Simulation summary

the aqueous equilibrium [AgCl(H2O)2] + Cl⁻ ⇌ [AgCl2]⁻ + 2 H2O by ωB97M-V/C-PCM//B3LYP-D4 with no outer waters (remark: the same calculation in ωB97M-V/SMD missed its lab check) → decadic logarithm of the complexation constant at 25 °C 8.2
dissociation of adsorbed CH2CHCC into adsorbed CHCHCC and H on Mo(321) by harmonic transition-state theory on optB88-vdW//rev-vdW-DF2 (remark: the same calculation in rev-vdW-DF2 missed its lab check on barriers) → log10 of the rate constant of the forward reaction in s⁻¹ at 200 °C 8.1, log10 of the rate constant of the forward reaction in s⁻¹ at 300 °C 9.0, log10 of the rate constant of the forward reaction in s⁻¹ at 400 °C 9.6, log10 of the backward rate constant in site⁻¹ s⁻¹ at 300 °C and unit coverages 4.6
otherwise H-covered 4H-SiC(11-20), reaction Cl* → Cl(g) (desorption of a radical) at a surface Si atom, next to an H-covered C atom, in-plane cell area 1.07 nm² by rev-vdW-DF2//r2SCAN+rVV10 (remark: not checked against measurements) → desorption energy 4.79 eV
the reaction Al(acac)Cl2* → Al(acac)Cl* + Cl* on Al/Rh-terminated RhAl(110), acac: acetylacetonate by RPBE//rev-vdW-DF2 (remark: the reactant is unbound in this method, so this means little) → energy barrier for the surface reaction from the adsorbed initial state 0.41 eV
Si(111) with a monolayer of H (one on each outermost Si atom), etch step (*Si)GeH(OH)2 + HCl(g) → *SiH + GeHCl(OH)2(g) (HCl breaking the last Ge-Si back bond), periodic slab with a lateral area of 1.15 nm² by HSE06-D3(BJ)//r2SCAN+rVV10 (remark: not checked against measurements) → pre-reaction adsorption energy (negative = favorable) -0.39 eV, net energy change from isolated reactants to isolated products -0.14 eV, relative energy of the adsorbed product state (separated reactants = 0) -0.45 eV, desorption energy E_des of the volatile product 0.31 eV
polar Pca2₁ phase of ZrO2 with 3.12 cat.% Ti, zero pressure, one Zr31TiO64 SQS by GGA-PBEsol (remark: not checked against measurements) → mean high-frequency relative permittivity 5.59
surface reaction AlI2(ads) + CuCl(ads) → AlClI2(ads) + Cu(ads) on Al-terminated θ-CuAl2(001) by harmonic transition-state theory on r2SCAN+rVV10//rev-vdW-DF2 (remark: the same calculation in rev-vdW-DF2 missed its lab check on barriers; the surface itself rearranges) → log10 of the backward rate constant in site⁻¹ s⁻¹ at 300 °C and unit coverages 9.9
initially clean monoclinic HfO2(-111) with 3.1 O atoms per nm² replaced by S, reaction O(surface) + 1/2 S2(g) → S(surface) + 1/2 O2(g), lateral cell area of 1.31 nm² by rev-vdW-DF2//r2SCAN+rVV10 (remark: not checked against measurements) → mean ΔE_rxn from zero up to this coverage 1.60 eV